Calculated properties

SG4 run on BaGeF4 (space group Amm2, no. 38) finished: heat of formation = -2.88 eV/atom
MACE-MPA-0 (machine-learned potential) run on K2GaScO4 (space group P2/m, no. 10) (remark: without LO-TO splitting) finished: highest optical phonon frequency at Γ = 533 cm⁻¹
HSE06 run on Pb2MgS3 (space group P-3m1, no. 164) finished: heat of formation = -0.85 eV/atom
SevenNet-l3i5 (machine-learned potential) run on ordered Sn0.8Ge0.2Se (space group I4, no. 79) (remark: without LO-TO splitting) finished: highest optical phonon frequency at Γ = 131 cm⁻¹
r2SCAN run on Hf2ZrAlC4 (space group Pmmm, no. 47) finished: electrical resistivity at 300 K = 28.8 uOhm cm
HSE06 run on ZrSnTe4 (space group I-4, no. 82) finished: calculated bandgap = 0.83 eV
r2SCAN+D4 run on ordered Ca4NPTe0.5Se0.5 (space group Amm2, no. 38) finished: hole eff. mass (directional harmonic avg.) = 0.378 m0
MS0 run on Ni3Sn (space group P63/mmc) finished: mean density of states in a window of roughly ±0.2 eV centred on E_F = 0.637 states/eV per atom